Simulation summary

With r2SCAN, we obtain for FeTaO4 [P2/c] a K0 of 208 GPa.
With r2SCAN, we obtain for Cu2TeBr [P4mm] a K0 of 15 GPa.